First-principles data

Calculations on anti-CdI2-type dititanium oxide (#164) with DFT-PBEsol yield an electronic DOS in a window of about ±0.2 eV centered on the Fermi energy of 0.367 states/eV per atom, an average Fermi velocity of 3.619 10⁵ m/s, an intraband plasma frequency ωp (isotropic average) of 3.611 eV, a Drude ħω_p (ab-plane component) of 2.962 eV, an unscreened plasma frequency along c of 4.644 eV and a direction-averaged resistivity scaling figure of merit (ρ0λ) of 16.38 10⁻¹⁶ Ω m².